tetragonal ScTi2Co3 in P4/mmm, tetragonal
functional: PBEsol
bulk modulus: 145 GPa

AgSn2Se3 in Immm
functional: PBEsol
bulk modulus: 66 GPa

hexagonal Cr4AlGeC2 in P-6m2, hexagonal
functional: PBEsol
bulk modulus: 208 GPa

orthorhombic La3ZnCd2Ga9 in F222, orthorhombic
functional: MACE-MPA-0 (machine-learned potential)
bulk modulus: 65 GPa

monoclinic Ba4Sr2N3H3 in C2/m, monoclinic
functional: PBEsol
bulk modulus: 37 GPa

orthorhombic MnFe3Co in Imm2, orthorhombic
functional: MEAM (force field)
bulk modulus: 178 GPa

tetragonal YZr4N4 in I4/m, tetragonal
functional: PET-OMAD-S (machine-learned potential)
bulk modulus: 190 GPa

tetragonal MgTaNi2 in P4/mmm, tetragonal
functional: PET-OMat-S (machine-learned potential)
bulk modulus: 102 GPa

monoclinic ordered Mg0.5Zn0.5SiSbAs in C2, monoclinic
functional: PET-OMAD-S (machine-learned potential)
bulk modulus: 56 GPa

trigonal HfZrO in P3m1, trigonal
functional: SevenNet-0 (machine-learned potential)
bulk modulus: 250 GPa

tetragonal LaTa2Ir2 in I4/mmm, tetragonal
functional: PBEsol
bulk modulus: 168 GPa

monoclinic La4RuAu in C2/c, monoclinic
functional: PBEsol
bulk modulus: 41 GPa